First-principles data

Q: What does DFT-r2SCAN give for calcium volume diffusion in crystalline fcc rhodium (remark: this method missed its lab check)?
A: The migration energy of the Ca–vacancy pair on Rh sites is 1.80 eV.